DFT results

Q: What does HSE06 on r2SCAN geometries give for a Zn atom (bonded to 4 O; 3.22 Å from the defect) at an O vacancy holding two H (charge +2; as one H on metal and a hydroxyl; the missing O was bonded to 2 In and 1 Ga; nearest metals Ga at 1.8 Å, In at 2.2 Å, In at 2.4 Å, Ga at 3.4 Å and Zn at 3.5 Å) in amorphous oxide with a metal composition of In:Ga:Zn = 3:1:2 (remark: such values missed their lab check; a learned potential made the glass)?
A: The C_Q(⁶⁷Zn) is 23.7 MHz.

Task: estimate the HSE06 on r2SCAN geometries result for a Zn atom (bonded to 4 O; 3.20 Å from the defect) at interstitial H (charge +1; as a hydroxyl; nearest metals Ga at 2.4 Å, In at 2.6 Å, Zn at 3.2 Å, Zn at 3.4 Å and Ga at 3.8 Å) in amorphous InGaZnO4 of low density (5.24 g/cm³) (remark: such values missed their lab check; a learned potential made the glass; the structure isn't a minimum in HSE06).
Answer: C_Q(⁶⁷Zn) 32.6 MHz